[ωB97M-V//ωB97X-D3(BJ)] electron-induced dipolar dissociation of gaseous SiHFI2 into I⁻ and SiHFI⁺ (remark: not checked against measurements): thermodynamic energy threshold E_thr at 0 K = 7.87 eV
[BEEF-vdW on rev-vdW-DF2 geometries] bare Mo(110) surface, ordered monolayer of the amine C8H19N (R-NH2 → RNH2*, R = octyl), Γ = 3.58 molecules nm⁻², 1/cell (remark: this kind of calculation missed its lab check; such changes were mostly too negative): work function change upon coating = -2.20 eV
[r²SCAN+rVV10] one Mn atom on a free-standing trigonal-prismatic (1H) WSe2 monolayer lacking one Se atom in the upper face and the Se atom directly beneath it, transition-state structure for through-plane migration across the sheet: vertical distance from the sheet midplane = 0.00 Å, q_Bader(Mn) = 0.05 e, Hirshfeld spin moment of Mn = 2.21 μ_B, total spin moment M_tot = 1 μ_B, minimum Mn–W distance = 2.15 Å, energy required to deform the sheet = 3.56 eV
[RPBE + harmonic transition-state theory on rescaled r²SCAN geometries and vibrations] Ir (Fm-3m, #225), C_i migration, p(CH4) = p(H2) = 1 bar, assuming a dilute solution and no compound formation (remark: the same calculation in r2SCAN missed its lab check on diffusivities): log10 permeability in atoms/(m·s) at 100 °C = -40.2, log10 permeability in atoms/(m·s) at 400 °C = -9.9, log10 permeability in atoms/(m·s) at 800 °C = 4.4
[r²SCAN+rVV10//rev-vdW-DF2] surface reaction AlH(CH3)2(ads) + ScCl3(ads) → AlH(CH3)2Cl(ads) + ScCl2(ads) on Al/Sc-terminated Al3Sc(111) (remark: the same calculation in rev-vdW-DF2 missed its lab check; the saddle has no imaginary mode on a rigid slab): activation energy relative to the separately adsorbed reactants = 1.35 eV
[HSE06 on r²SCAN geometries] amorphous oxide of In and Zn in the atomic ratio 1:3, O atom (bonded to 2 In and 2 Zn; 2.19 Å from the defect) at interstitial H (charge +1; as a hydroxyl; nearest metals Zn at 2.4 Å, Zn at 2.4 Å, Zn at 2.4 Å, In at 2.5 Å and In at 2.7 Å) (remark: such values missed their lab check; a learned potential made the glass; the sign means little, as η is near 1): C_Q(¹⁷O) = 1.16 MHz
[rev-vdW-DF2] *SiCl(CH3)2 → *Si(CH3)2 + *Cl over Co(0001) (remark: not checked against measurements): ΔE_rxn (species adsorbed separately) = -0.41 eV
[r²SCAN+rVV10] monoclinic HfO2, space group P21/c, doped with barium (3.12% of cation sites) and containing 1.56% compensating oxygen vacancies, on a (001) polar-phase template at +1% epitaxial strain, in its own energetically favored orientation, one Hf31BaO63 quasirandom configuration (remark: not checked against measurements): smallest pseudocubic lattice constant = 5.069 Å, intermediate pseudocubic lattice constant = 5.218 Å, maximum pseudocubic lattice parameter = 5.305 Å
[CCSD(T)//ωB97X-D3(BJ)] electron-induced loss of a singly charged oxygen cation from gas-phase OsOCl2 leaving neutral OsCl2 and 2 free electrons (remark: not checked against measurements; a large triples correction): thermodynamic energy threshold E_thr at 0 K = 19.22 eV
[optB88-vdW//r²SCAN+rVV10] amorphous Al2O3 with 7.2 OH per 100 Å² of surface, WCl5 adsorbed on a full inhibitor layer of bis(dimethylamino)dimethylsilane (bound by SiMe2(NMe2)2 + H* → SiC4H12N* + C2H7N; 1.8 per nm²), less one molecule per cell,, 1.11 nm² surface unit cell (remark: not checked against measurements; includes a rearrangement of the surface; one patch of a glass that a learned potential made; the slab has a lower form): energy of molecular adsorption, with negative values meaning bound = -1.93 eV
[LDA on r²SCAN+rVV10 geometries] freestanding (0001)-oriented α-Ga2O3 (corundum structure, R-3c) film 6 cation layers thick, indices for (a, b, c) = (5.0, 5.0, 13.4) Å, 1 HF(ads) per 22 Å² on each side (remark: not checked against measurements): surface energy σ (mean of both faces, relative to the crystal and free HF at 0 K) = 0.14 J m-2, energy relative to the bulk β (C2/m) phase and free HF at 0 K = 24.5 meV per cation, energy of the crystal that it was cut from relative to the bulk β (C2/m) phase = -6.1 meV per cation, mean HF uptake energy per molecule, relative to the adsorbate-free film (negative if downhill) = -1.558 eV
[r²SCAN+rVV10] Si(001)-(2×1)-H surface, reaction H* + H* → H2(g) (recombinative desorption) with one atom from each of two neighbouring top atoms that aren't dimerised (GeH-H and GeH-H), surface cell area 2.36 nm² (remark: not checked against measurements): ΔE_rxn (separated products) = -0.08 eV, ΔEr to the adsorbed product state, prior to desorption = -0.10 eV, E_des of the gaseous product = 0.01 eV